DFT results

Task: estimate the PBEsol result for α-Ge₃N₄ (+3% biaxial strain parallel to (11-20), zero out-of-plane strain).
Answer: mean nearest-neighbour distance 1.866 Å, shortest N–X distance (X in the first shell) 1.859 Å and maximum distance from N to its first-shell neighbors 1.892 Å

Q: What does revTPSS give for MnFe₄ [R-3m] (remark: doubtful)?
A: The near-Fermi-level density of states (DOS, window half-width ≈ 0.2 eV) is 1.566 states/eV per atom.

Task: estimate the PBE+D3 result for InAl₂GaO₆ [R3] (+3% (0001) biaxial strain) (remark: doubtful).
Answer: hole eff. mass (directional harmonic avg.) 2.547 m₀

Task: estimate the MACE-MPA-0 (machine-learned potential) result for Zr₂Ru₂AsP [P-6].
Answer: average volume per atom 16.0 A^3/atom

Q: What does rigid-ion Morse (force field) give for Li₈SiGeO₈ [Amm2] (-0.5% axial strain in the [010] direction)?
A: The strain energy is 0.088 meV atom⁻¹ and the σ (uniaxial, tension positive) is -0.592 GPa.

Task: estimate the PBE result for BiRuLa₂O₆ [R3] (at 2.5 GPa).
Answer: near-Fermi-level density of states (DOS, window half-width ≈ 0.2 eV) 0.369 states/eV per atom, spin polarization around the Fermi energy -98.71 % and max. atomic spin moment m_s 0.776 Bohr magnetons

Q: What does PBEsol give for CaMgMn₂Bi₄ [Pmm2]?
A: The net magnetic moment μ is 0.00 μ_B/atom.

Q: What does r2SCANh give for Rb₂SrCaBr₆ [P2₁/c]?
A: The computed smallest direct gap is 5.812 eV.

Q: What does r2SCAN give for a nanosheet of MoSSe (under an in-plane biaxial strain of -1%)?
A: The minimum optical phonon frequency ω_min at the Γ point (imaginary modes negative) is 134.1 cm⁻¹.

Q: What does PBEsol give for MnRhNiSn [F-43m]?
A: The average volume per atom is 14.3 A^3/atom.

Q: What does PBE give for GeSiO₄ [Cm] (Cm-type order, 50% pairs of dissimilar atoms)?
A: The E − E(Cm order, 75% unlike pairs) is -0.993 meV atom⁻¹.

Task: estimate the r2SCAN result for Cs₂SrV₄O₁₂ [P4/mmm] (-3% axial strain in the [001] direction).
Answer: avg. transverse strain ε_T 0.808 %